Calculated properties

Calculations on a neutral v_Si center in 3C-carborundum (F-43m) (54-atom supercell, Si-rich conditions) with DFT-PBE yield a formation energy of 7.29 eV.

With PET-OMAD-S (machine-learned potential), we obtain for a neutral Si_i center in CaZn2Si2 (Imm2) (25-site supercell, all Δμ = 0 relative to the elemental phases) a formation energy of 2.25 eV.

With SevenNet-0 (machine-learned potential), we obtain for a neutral v_Al center (site 2 of 4) in Cu3Al5 (Pmm2) (32-atom supercell, Cu-rich conditions) a formation energy of -0.21 eV.

With vdW-DF-C09, we obtain for a neutral Ge_Si center (site 1 of 2) in Sn2Si3Ge5 (Cm) (30-site supercell, all Δμ = 0 relative to the elemental phases) (remark: doubtful: it includes the strain energy of another functional's geometry) a formation energy of -0.05 eV.

With DFT-PBEsol, we obtain for a neutral Al_Ga center in GaAlInN3 (P3m1) (24-site supercell, all Δμ = 0 relative to the elemental phases) a formation energy of -2.18 eV.

With MACE-MPA-0+D3(BJ) (machine-learned potential), we obtain for a neutral v_O center (site 1 of 2) in Na5ReO6 (C2/m) (36-site supercell, all Δμ = 0 relative to the elemental phases) a formation energy of 3.88 eV.

With DFT-PBE, we obtain for a neutral B interstitial in LiHg3 (P63/mmc) (under +1.2% of biaxial strain in the (0001) plane, 24-atom cell, Hg-rich) (remark: doubtful: it includes the strain energy of another functional's geometry) a formation energy of 3.06 eV.

With r2SCAN+D3(BJ)-ATM, we obtain for a neutral In_Ga center in a sheet of InGaSe2 (48-site supercell, all Δμ = 0 relative to the elemental phases) (remark: doubtful: it includes the strain energy of another functional's geometry) a formation energy of -0.02 eV.